Computed values

1. WOCl4 (space group I4, no. 79): r2SCAN+rVV10 average on-site force constant of W 554 N/m, average on-site force constant of O 320 N/m, average on-site force constant of Cl 110 N/m
2. AlMoO4 (space group Cmmm): r2SCAN+U average on-site force constant of Al 262 N/m, average on-site force constant of Mo 482 N/m, average on-site force constant of O 255 N/m
3. ErSCl (space group Pmmn, no. 59): r2SCAN+rVV10 average on-site force constant of Er 153 N/m, average on-site force constant of S 125 N/m, average on-site force constant of Cl 71 N/m
4. LaPS4 (space group I4_1/acd, no. 142): r2SCAN+rVV10 average on-site force constant of La 116 N/m, average on-site force constant of P 387 N/m, average on-site force constant of S 150 N/m
5. ordered BaTe0.5S0.5 (space group R-3m, no. 166): r2SCAN+rVV10 average on-site force constant of Ba 65 N/m, average on-site force constant of Te 64 N/m, average on-site force constant of S 52 N/m
6. Mg3Mn2Al18 (space group Fd-3m, no. 227): DFT (r2SCAN) average on-site force constant of Mg 51 N/m, average on-site force constant of Mn 149 N/m, average on-site force constant of Al 105 N/m
7. CsMgH3 (space group R-3m): DFT (r2SCAN) average on-site force constant of Cs 39 N/m, average on-site force constant of Mg 109 N/m, average on-site force constant of H 45 N/m
8. InPO4 (space group Pnma): DFT (r2SCAN) average on-site force constant of In 268 N/m, average on-site force constant of P 1002 N/m, average on-site force constant of O 349 N/m
9. ZnInF6 (space group R-3, no. 148): DFT (r2SCAN) average on-site force constant of Zn 281 N/m, average on-site force constant of In 271 N/m, average on-site force constant of F 104 N/m
10. Sc2CrVO6 (space group R3, no. 146): r2SCAN+U average on-site force constant of Sc 244 N/m, average on-site force constant of Cr 340 N/m, average on-site force constant of V 310 N/m, average on-site force constant of O 203 N/m
11. CaSnS2 (space group P21/m): r2SCAN+rVV10 average on-site force constant of Ca 86 N/m, average on-site force constant of Sn 71 N/m, average on-site force constant of S 82 N/m
12. CaCd2P2 (space group P-3m1): DFT (r2SCAN) average on-site force constant of Ca 60 N/m, average on-site force constant of Cd 79 N/m, average on-site force constant of P 113 N/m
13. Sr4CoNbO8 (space group Cmmm, no. 65): r2SCAN+U average on-site force constant of Sr 121 N/m, average on-site force constant of Co 438 N/m, average on-site force constant of Nb 527 N/m, average on-site force constant of O 188 N/m
14. orthorhombic Mn2B (space group Fddd): DFT (r2SCAN) average on-site force constant of Mn 248 N/m, average on-site force constant of B 177 N/m
15. Zr2FeNiSb2 (space group R3m, no. 160): DFT (r2SCAN) average on-site force constant of Zr 188 N/m, average on-site force constant of Fe 192 N/m, average on-site force constant of Ni 131 N/m, average on-site force constant of Sb 188 N/m
16. Sr3Mo2N6 (space group Imm2, no. 44): DFT (r2SCAN) average on-site force constant of Sr 109 N/m, average on-site force constant of Mo 653 N/m, average on-site force constant of N 229 N/m
17. CoAl4B2O10 (space group P2_1/c, no. 14): r2SCAN+U average on-site force constant of Co 254 N/m, average on-site force constant of Al 329 N/m, average on-site force constant of B 492 N/m, average on-site force constant of O 336 N/m
18. Mg14ZnNiO16 (space group P4/mmm): r2SCAN+U average on-site force constant of Mg 190 N/m, average on-site force constant of Zn 156 N/m, average on-site force constant of Ni 207 N/m, average on-site force constant of O 197 N/m
19. ZnInON (space group Pca2_1, no. 29): DFT (r2SCAN) average on-site force constant of Zn 152 N/m, average on-site force constant of In 252 N/m, average on-site force constant of O 169 N/m, average on-site force constant of N 245 N/m
20. Sr3BiN (space group P6_3/mmc, no. 194): r2SCAN+rVV10 average on-site force constant of Sr 86 N/m, average on-site force constant of Bi 46 N/m, average on-site force constant of N 124 N/m
21. Si2BP (space group I-42d): DFT (r2SCAN) average on-site force constant of Si 260 N/m, average on-site force constant of B 278 N/m, average on-site force constant of P 253 N/m
22. Cu2NiO2 (space group C2/c): r2SCAN+U average on-site force constant of Cu 170 N/m, average on-site force constant of Ni 199 N/m, average on-site force constant of O 239 N/m
23. Al3O3(PO4) (space group R3m, no. 160): DFT (r2SCAN) average on-site force constant of Al 366 N/m, average on-site force constant of P 1104 N/m, average on-site force constant of O 367 N/m
24. Ni3(PO4)2·8H2O (space group C2/m): r2SCAN+U+rVV10 average on-site force constant of Ni 221 N/m, average on-site force constant of H 250 N/m, average on-site force constant of P 989 N/m, average on-site force constant of O 447 N/m
25. Mg(HSO4)2 (space group P2_1/c, no. 14): DFT (r2SCAN) average on-site force constant of Mg 155 N/m, average on-site force constant of H 240 N/m, average on-site force constant of S 1309 N/m, average on-site force constant of O 426 N/m
26. SrAl2O4 (space group P6_3, no. 173): DFT (r2SCAN) average on-site force constant of Sr 103 N/m, average on-site force constant of Al 475 N/m, average on-site force constant of O 272 N/m
27. Ag2MgTiS4 (space group I-4, no. 82): DFT (r2SCAN) average on-site force constant of Ag 44 N/m, average on-site force constant of Mg 103 N/m, average on-site force constant of Ti 271 N/m, average on-site force constant of S 129 N/m
28. CuMnCr4S8 (space group F-43m, no. 216): DFT (r2SCAN) average on-site force constant of Cu 77 N/m, average on-site force constant of Mn 136 N/m, average on-site force constant of Cr 171 N/m, average on-site force constant of S 145 N/m
29. La3Os2O10 (space group C2/m, no. 12): DFT (r2SCAN) average on-site force constant of La 151 N/m, average on-site force constant of Os 712 N/m, average on-site force constant of O 197 N/m
30. MgNiMn3O8 (space group R-3m, no. 166): r2SCAN+U average on-site force constant of Mg 184 N/m, average on-site force constant of Ni 187 N/m, average on-site force constant of Mn 474 N/m, average on-site force constant of O 239 N/m
31. Rh2Sn (space group Pnma, no. 62): DFT (r2SCAN) average on-site force constant of Rh 140 N/m, average on-site force constant of Sn 184 N/m
32. YAuTe2 (space group R3m, no. 160): r2SCAN+rVV10 average on-site force constant of Y 111 N/m, average on-site force constant of Au 76 N/m, average on-site force constant of Te 90 N/m